First-principles data

bare tungsten(110), reaction Hf(NEtMe)4 → C12H31HfN4* + H* (by C-H scission; Hf(NEtMe)4 = tetrakis(ethylmethylamido)hafnium) at a full inhibitor layer of aniline (bound by aniline → C6H6N* + ½ H2; 2.0 per nm²), 1.48 nm² cell | r²SCAN+rVV10 (remark: an unconfirmed saddle) | transition-state C–H distance (reacting atoms): 1.52 Å | transition-state H–W distance (reacting atoms): 1.81 Å | transition-state C–W distance (reacting atoms): 2.53 Å